Ni6CSi2 (P-62m) was studied in PET-OMat-S (machine-learned potential), where its G_Hill equals 83.98 GPa, its modulus of elasticity (Hill average) equals 223.3 GPa, its elastic tensor component C11 equals 310.5 GPa, its elastic tensor component C12 equals 153.6 GPa, its elastic tensor component C13 equals 191.6 GPa and its elastic tensor component C33 equals 269.1 GPa.
Within PET-OMAD-S (machine-learned potential), tetragonal Ca2Sb (I4/mmm) (on the lattice of La2Sb) is found to have a G_Hill of 24.46 GPa, a modulus of elasticity (Hill average) of 56.83 GPa, an elastic tensor component C11 of 66.58 GPa, an elastic tensor component C12 of 12.28 GPa, an elastic tensor component C13 of 11.07 GPa and an elastic tensor component C33 of 51.83 GPa.